BaIr$_{2}$RhGa$_{4}$ intermetallic (R$\bar{3}$m, #166), substitutional platinum impurity at the iridium site, 1 of 8 replaced by rMS-RPBEl (remark: doubtful: it includes the strain energy of another functional's geometry) → substitution energy E$_{sub}$ -0.8 eV